ZB AlN containing 25% indium (cation basis), stress-free, one quasi-random Al36In12N48 cell / r2SCAN+rVV10 (remark: not checked against measurements) / ΔE vs. wurtzite (B4): 34.5 meV per formula unit
ZB AlN containing 41.7% scandium (cation basis), stress-free, one quasi-random Al28Sc20N48 cell / DFT-LDA (remark: not checked against measurements) / ΔE vs. wurtzite (B4): 51.7 meV per formula unit